| formula | space group | case | theory | remark | γ_surf [J/m^2] |
|---|---|---|---|---|---|
| (331) half-Heusler ZrPdSn surface | - | - | r2SCAN | may be polar | 1.89 |
| (10-1) Bi8NiIn3Nb4O28 surface | P1 | - | r2SCAN | may be polar | 0.83 |
| Sc6CoTe2 | P-62m | (11-20) surface | r2SCAN | - | 0.93 |
| (012) HfNb2Re surface | Immm | - | r2SCAN | - | 2.80 |
| (11-20) Na9ScMo6O24 surface | R-3 | - | r2SCAN | perhaps lowered by a distortion | 0.40 |
| (100) Ruddlesden–Popper SrNd2Al2O7 surface | - | - | r2SCAN | - | 1.54 |
| (001) C4S6 surface | P2_1/c | - | r2SCAN+rVV10 | - | 0.18 |
| (101) MoNiB2 surface | Pnma | treated as non-magnetic | r2SCAN | - | 2.93 |
| (211) Ni2TiAl surface | Fm-3m | treated as non-magnetic | r2SCAN | - | 2.31 |
| K2LiNbO4 | P21/c | (100) surface | r2SCAN | - | 0.30 |
| (22-1) Mg16ZrTi7O32 surface | C2 | - | r2SCAN | - | 1.19 |
| Dy5Tl3 | P63/mcm | (10-10) surface | r2SCAN | - | 1.09 |